Calculated properties

According to r2SCAN with spin–orbit coupling, holes in Cu2InAlTe4 in I-42m (remark: The undoped crystal's own electrons and holes change the coefficient by 10 μV/K or more up to 10¹⁸ per cm³ at 600 K and up to 10¹⁹ at 900 K, and the second set's often at heavier doping and lower temperature too. Those values, of which some even have their sign reversed, hang on the gap, and on giving electrons and holes the same relaxation time. r2SCAN usually makes a gap too narrow. HSE06 gives these bands a gap of 1.00 eV) has a peak relaxation-time-normalized power factor at 600 K with S at least 100 μV K⁻¹ in absolute value of 18 ×10¹⁰ W/(m K² s).

At the DFT-r2SCAN level, orthorhombic Au3 In1 in Pmmn shows a √⟨u_a²⟩ of Au at 298 K of 0.135 Å, a u_rms(Au) along b at 298 K of 0.153 Å, a √⟨u_c²⟩ of Au at 298 K of 0.146 Å, a √⟨u_a²⟩ of In at 298 K of 0.114 Å, a u_rms(In) along b at 298 K of 0.126 Å and a √⟨u_c²⟩ of In at 298 K of 0.134 Å.

According to r2SCAN with spin–orbit coupling, holes in Bi4Ti3O12 in Aea2 (remark: The holes are so heavy that they may hop rather than move in bands, which the calculation assumes) has a Seebeck coefficient at 900 K and a carrier concentration of 1e+18 cm⁻³ of 823 μV/K, a Seebeck coefficient at 900 K and a carrier concentration of 1e+19 cm⁻³ of 624 μV/K, a Seebeck coefficient at 900 K and a carrier concentration of 1e+20 cm⁻³ of 426 μV/K and a Seebeck coefficient at 900 K and a carrier concentration of 1e+21 cm⁻³ of 225 μV/K.

According to DFT-r2SCAN, orthorhombic O3 Sr1 Zr1 in Imma has a minimum Zr–O interatomic distance of 2.10 Å and a minimum Sr–O interatomic distance of 2.50 Å.

According to r2SCAN with spin–orbit coupling, holes in monoclinic As3 O9 Y1 in Cc (remark: The holes are so heavy that they may hop rather than move in bands, which the calculation assumes) has a Seebeck coefficient at 300 K and a carrier concentration of 1e+18 cm⁻³ of 716 μV/K, a Seebeck coefficient at 300 K and a carrier concentration of 1e+19 cm⁻³ of 518 μV/K, a Seebeck coefficient at 300 K and a carrier concentration of 1e+20 cm⁻³ of 320 μV/K and a Seebeck coefficient at 300 K and a carrier concentration of 1e+21 cm⁻³ of 124 μV/K.

At the DFT-r2SCAN level, tetragonal As1 Nd1 O4 in I4_1/a shows an atomic volume of 13 Å^3/atom.

According to DFT-r2SCAN, the O 1s core level of LaTiNbO6 in C2 (reference: IrO2, in space group 136) has a core-level-to-VBM binding energy difference of 527.51 eV, a binding energy shift ΔEB of -2.49 eV, an initial-state BE shift of -3.72 eV and a BE shift due to core-hole screening of 1.23 eV.

At the r2SCAN+rVV10 level, monoclinic P2 Se6 Tb1 Tl1 in P2_1 shows a mean on-site interatomic force constant (IFC) for Tl of 27 N/m, a mean on-site interatomic force constant (IFC) for Tb of 104 N/m, a mean on-site interatomic force constant (IFC) for P of 297 N/m and a mean on-site interatomic force constant (IFC) for Se of 120 N/m.

At the DFT-r2SCAN level, orthorhombic Ir1 Mg2 O8 Rh1 in Cmmm shows a ⟨ωph⟩ of 403 cm⁻¹, a Debye temperature from the first moment of the phonon density of states of 772 K, a widest gap in the phonon density of states of 9 cm⁻¹, a vibrational zero-point energy of 74.9 meV atom⁻¹ and a constant-volume specific heat capacity at 298 K of 0.459 J/(g K).

At the r2SCAN+rVV10 level, cubic P2 Sr3 in Ia-3 shows a Sr phonon band center of 111 cm⁻¹ and a P phonon band center of 206 cm⁻¹.

According to HSE06 with spin–orbit coupling, electrons in LiBr·H2O in Cmcm has a Seebeck coefficient at 900 K and a carrier concentration of 1e+18 cm⁻³ of -516 μV/K, a Seebeck coefficient at 900 K and a carrier concentration of 1e+19 cm⁻³ of -320 μV/K and a Seebeck coefficient at 900 K and a carrier concentration of 1e+20 cm⁻³ of -142 μV/K.

At the r2SCAN with spin–orbit coupling level, tetragonal Al1 In1 Se4 Zn1 in I-4 shows an intrinsic electrical conductivity in the a direction divided by the relaxation time at 900 K of 8.1e-05 ×10¹⁸ per Ω m s and a σc/τ (undoped, 900 K) of 5.5e-05 ×10¹⁸ per Ω m s.

At the DFT-r2SCAN level, CrTeS in F-43m shows a mean on-site interatomic force constant (IFC) for Cr of 159 N/m, a mean on-site interatomic force constant (IFC) for Te of 82 N/m and a mean on-site interatomic force constant (IFC) for S of 140 N/m.

At the r2SCAN with spin–orbit coupling level, IrSe2 in Pnma (remark: The undoped crystal's own electrons and holes change the coefficient by 10 μV/K or more up to 10²¹ per cm³ at 300 K, up to 10²¹ at 600 K and up to 10²¹ at 900 K, and the second set's often at heavier doping and lower temperature too. Those values hang on the overlap, and on giving electrons and holes the same relaxation time. r2SCAN can close a real gap. HSE06 gives these bands no gap) shows an intrinsic S at 300 K of 18 μV/K, an intrinsic S at 600 K of 18 μV/K and an intrinsic S at 900 K of 16 μV/K.

According to DFT-r2SCAN, SrPbGeO4 in P212121 has an ωLO,max of 799 cm⁻¹.

According to HSE06 with spin–orbit coupling, holes in famatinite-type Cu3SbSe4 has a Seebeck coefficient at 600 K and a carrier concentration of 1e+18 cm⁻³ of 3 μV/K, a Seebeck coefficient at 600 K and a carrier concentration of 1e+19 cm⁻³ of 8 μV/K, a Seebeck coefficient at 600 K and a carrier concentration of 1e+20 cm⁻³ of 60 μV/K and a Seebeck coefficient at 600 K and a carrier concentration of 1e+21 cm⁻³ of 85 μV/K.